Calculated properties

the Σ25 (710)[001] symmetric tilt grain boundary in diamond-cubic Si by HSE06 (remark: from thin grains and few k-points, so it can be tenths of an eV off; the cell has a built-in field) → theoretical band gap 1.40 eV, highest occupied level minus bulk valence band maximum -0.22 eV, lowest unoccupied level relative to the bulk CBM 0.05 eV